DFT results

## Cs₂RuO₂Cl₄ (I4/mmm), (100) slab, 3.6 Å film
HISS+SOC results
electron affinity: 4.15 eV

## Al₅PAsSb₃ (Imm2), (100) slab, 8.4 Å film
r²SCAN+D3(BJ) results
electron affinity: 4.14 eV

## Mg2SeTe (R3m), (11-20) surface, 10.9 Å film
TASK results
electron affinity: 2.18 eV

## Cs₂PdBi₂ (Cmcm), (010) slab, 22.7 Å film
HSE12 results
electron affinity: 1.56 eV

## Sr₂CeO₄ (Pbam), (100) slab, 9.1 Å film
HSE06 hybrid DFT results
electron affinity: 2.64 eV

## In₄PAsSb₂ (P3m1), (112̄0) slab, 11.0 Å film
MS0 results
electron affinity: 4.01 eV

## SrMn₂F₆ (P3̄1m), (101̄1) slab, 3.5 Å film
HSE06 hybrid DFT results
electron affinity: 2.02 eV

## Bi₂In₂Sb₂Te₉, 2D slab
DFT (PBEsol) results
electron affinity: 4.75 eV

## Rb2ZrBr6, (111) film, about 12 Å thick (on the ordered crystal's own axes), with K for the outermost Rb
vdW-DF3-opt1 results
electron affinity: 3.85 eV

## CdHg₄Se₂Te₃ (I4̄m2), (100) slab, 6.8 Å film
DFT (PBEsol) results
electron affinity: 4.47 eV

## TeSe₂ (R3̄m), 2D slab, 3 layers
optPBE-vdW results
electron affinity: 5.51 eV

## Rb₂NaLaF₆ (I4/m), (100) slab, 12.7 Å film
HSE06 hybrid DFT results
electron affinity: 1.25 eV

## MgPb₂S₂Se (P3m1), (112̄0) slab, 8.1 Å film
r²SCAN+rVV10 results
electron affinity: 3.11 eV

## KN₃ (R3̄m), (112̄0) slab, 6.2 Å film
r2SCAN meta-GGA results
electron affinity: 0.56 eV

## ordered Li₃As₀.₅Sb₀.₅ (P6̄m2), (112̄0) slab, 9.0 Å film
mBEEF results
electron affinity: 2.96 eV

## LiMgInO₃ (Imm2), (010) slab, 4.3 Å film
HSEsol results
electron affinity: 2.81 eV